First-principles data

formula, space group, functional, result
monoclinic Fe3TeI5, Cm, r2SCAN+U+rVV10, theoretical density 5.14 g/cc; energy above the lowest-energy combination of other phases 125 meV per atom
orthorhombic Ni-Au compound Ni2Au, Immm, DFT (r2SCAN), theoretical density 13.45 g/cc; energy above the lowest-energy combination of other phases 121 meV per atom; cohesive energy 4.12 eV per atom; total DOS at the Fermi energy 0.88 per eV per atom
BiScO2, P63/mmc, r2SCAN+rVV10, theoretical density 7.52 g/cc; energy above the lowest-energy combination of other phases 127 meV per atom; cohesive energy 5.71 eV per atom; total DOS at the Fermi energy 0.11 per eV per atom
triclinic Y-Ag-Ga compound Y4AgGa3, P-1, DFT (r2SCAN), theoretical density 5.79 g/cc; energy above the lowest-energy combination of other phases 15 meV per atom; cohesive energy 4.12 eV per atom; total DOS at the Fermi energy 0.60 per eV per atom
trigonal cesium zirconium fluoride CsZr3F13, P-3m1, DFT (r2SCAN), theoretical density 4.10 g/cc; energy above the lowest-energy combination of other phases 23 meV per atom; cohesive energy 5.66 eV per atom
monoclinic Hg2GeBi4, Pm, r2SCAN+rVV10, theoretical density 9.87 g/cc; energy above the lowest-energy combination of other phases 47 meV per atom; cohesive energy 2.20 eV per atom; total DOS at the Fermi energy 0.18 per eV per atom
monoclinic Nd-Pd-Pb compound Nd2PdPb, P2_1/m, DFT (r2SCAN), theoretical density 8.83 g/cc; energy above the lowest-energy combination of other phases 106 meV per atom; total DOS at the Fermi energy 0.90 per eV per atom
orthorhombic S4O4, Immm, r2SCAN+rVV10, theoretical density 2.10 g/cc; energy above the lowest-energy combination of other phases 204 meV per atom; cohesive energy 3.56 eV per atom